Simulation summary

r2SCAN+rVV10 run on InTeBr [P2_1/c] finished: theoretical band-gap energy = 2.08 eV
HSE06 run on Mg2Ga2SeS4 [P-3m1] finished: theoretical band-gap energy = 1.22 eV
DD-r2SCANH with spin-orbit coupling run on In4SbP3 [P-43m] finished: theoretical band-gap energy = 0.63 eV
HSE06 run on Zn3BeO4 [I-42m] finished: theoretical band-gap energy = 3.37 eV
r²SCAN run on Rh3Ge5 [P2_1/c] finished: theoretical band-gap energy = 0.00 eV
HSE06 run on YAlSe3 [P21/c] finished: theoretical band-gap energy = 2.62 eV
G0W0 with spin-orbit coupling run on corundum-type Mg4Ta2O9 [P-3c1] finished: theoretical band-gap energy = 6.94 eV
HSE06 run on InAlS3 [P6_1] finished: theoretical band-gap energy = 3.44 eV
HSE06 run on Li2SnSe3 [Cc] finished: theoretical band-gap energy = 2.36 eV
HSE06 run on ScSe2 [C2/m] finished: theoretical band-gap energy = 0.91 eV
r2SCAN+rVV10 run on NaAlO2 [Pna21] finished: theoretical band-gap energy = 4.61 eV
r2SCAN+rVV10 run on La3CoZn [C2/m] finished: theoretical band-gap energy = 0.00 eV
HSE06 run on Mg3In2Se6 [R3] finished: theoretical band-gap energy = 2.00 eV
DD-r2SCANH with spin-orbit coupling run on CsKAg2Te2 [P-3m1] finished: theoretical band-gap energy = 1.64 eV
HSE06 with spin-orbit coupling run on Ti(SeO3)2 [P2_1/c] finished: theoretical band-gap energy = 4.30 eV
HSE06 run on MgHg2ZnSe4 [I-4] finished: theoretical band-gap energy = 1.35 eV